DFT results

Crystal, System, Functional, Remark, Work function of the bare surface [eV]
adsorbate-free Ir(111) surface, "ordered monolayer of the phosphonic acid C11H25O4P (R-PO(OH)2 → RPO3H* + ½ H2, R = 11-hydroxyundecyl), grafting density 3.93 molecules/nm², 1 per simulation cell", optB88-vdW on rev-vdW-DF2 geometries, not checked against measurements; noisy by about 0.05 eV, 5.77
bare Co(0001), "ordered monolayer of the phosphonic acid C6H6F9O3P (R-PO(OH)2 → RPO3H* + ½ H2, R = 1H,1H,2H,2H-perfluorohexyl), 3.17 molecules per nm², 1 per cell", optB88-vdW on rev-vdW-DF2 geometries, not checked against measurements; noisy by about 0.05 eV, 5.23
adsorbate-free Cu(110) surface, "ordered monolayer of the thiol C6H6S (R-SH → RS* + ½ H2, R = phenyl), grafting density 3.19 molecules/nm², 2 per simulation cell", r²SCAN+rVV10 on rev-vdW-DF2 geometries, not checked against measurements, 4.55
pristine RuAl(110), "ordered monolayer of the amine C12H27N (R-NH2 → RNH2*, R = dodecyl), grafting density 5.32 molecules/nm², 2 per simulation cell", optB88-vdW on rev-vdW-DF2 geometries, not checked against measurements; r2SCAN+rVV10's magnetism here may be an artefact; noisy by about 0.05 eV, 4.91
bare Al(111), "ordered monolayer of the alcohol C18H38O (R-OH → RO* + ½ H2, R = octadecyl), 3.63 molecules per nm², 1 per cell", r²SCAN+rVV10 on rev-vdW-DF2 geometries, not checked against measurements, 4.17
adsorbate-free Re(0001) surface, "ordered monolayer of the amine C4H11N (R-NH2 → RNH2*, R = butyl), grafting density 4.36 molecules/nm², 2 per simulation cell", optB88-vdW on rev-vdW-DF2 geometries, not checked against measurements; noisy by about 0.05 eV, 5.26
adsorbate-free Au(111) surface, "ordered monolayer of the sulfonic acid C18H38O3S (R-SO3H → RSO3* + ½ H2, R = octadecyl), grafting density 3.92 molecules/nm², 2 per simulation cell", optB88-vdW on rev-vdW-DF2 geometries, not checked against measurements; noisy by about 0.05 eV; without the herringbone reconstruction, 5.51
bare Ti(0001), "ordered monolayer of the phosphonic acid C4H11O3P (R-PO(OH)2 → RPO3H* + ½ H2, R = butyl), 3.37 molecules per nm², 1 per cell", BEEF-vdW on rev-vdW-DF2 geometries, not checked against measurements; r2SCAN+rVV10's magnetism here may be an artefact, 4.53